First-principles data

With HSE06, we obtain for La16InGa15O48 [R-3] an E_form of -2.77 eV atom⁻¹.

Calculations on monoclinic AgCdInS3 [Cc] with HSE06+D3 yield a calculated direct band gap of 1.76 eV, a calculated electronic band gap E_g with SOC included of 1.75 eV, a crystallographic density D_x of 4.96 g/cm³ and a ΔE vs. competing phases of 14 meV per atom.

With r²SCAN, we obtain for monoclinic Hf4N3 [C2/m] an E_form of -1.65 eV atom⁻¹.

With r2SCANh, we obtain for Ti15RuS32 [R-3m] a calculated bandgap energy of 0.00 eV.

Calculations on cubic Co2HfGa [Fm-3m] with r²SCAN yield an RMS Fermi velocity v_F,rms of 5.71 10⁵ m/s, an ω_p (E ∥ a) of 3.87 eV, a plasma frequency along the b axis of 3.87 eV and a c-axis plasma frequency of 3.87 eV.

With r2SCAN+rVV10, we obtain for orthorhombic Ac2MnO5 [Pnma] a largest atomic magnetic moment of 2.40 Bohr magnetons, a magnetization of 0.00 T and a magnetic energy difference ΔE = E_other − E_FM (lowest-energy other order) of -13 meV per magnetic atom.

Calculations on rhombohedral Sc2MgO [R-3m] with PBEsol yield a crystallographic density D_x of 3.21 g/cm³, a ΔE vs. competing phases of 26 meV per atom and a density of states at the Fermi energy of 0.65 per eV per atom.

Calculations on a monoclinic NiPtSi2(0 1 1) slab [P2_1/m] (slab: large) with r²SCAN yield a H adsorption energy (r2SCAN) of -0.826 eV.

Calculations on monoclinic HgZn2Te3 [Cc] with HSE06 with spin-orbit coupling where it matters, averaged at 300 K, over all directions yield a direction-averaged hole mass from HSE06 of 0.44 m_0.

With HSE06, we obtain for rhombohedral Ag2OsBr6 [R-3] a calculated direct band gap of 1.17 eV and a calculated electronic band gap E_g with SOC included of 1.15 eV.

With r²SCAN, we obtain for 2H-WS2 a crystallographic density D_x of 7.19 g/cm³, a ΔE vs. competing phases of -907 meV per atom and an atomisation energy per atom of 5.53 eV atom⁻¹. In the lab, WS2 (P63/mmc) shows a density of 7.5 g/cm³ (C7) and a cohesive energy of 5.78 eV per atom.

Calculations on ordered inverse spinel Mg2TiO4 with HSE06 yield a calculated bandgap energy of 5.24 eV.